Simulation summary

- Sb at the Σ5 (310)[001] symmetric tilt grain boundary in fcc Cu, substituting on the most compressed Cu site, one solute atom per 0.81 nm²: r2SCAN (remark: this method missed its lab check) E_seg relative to a substitutional site in bulk Cu (negative if bound) -0.51 eV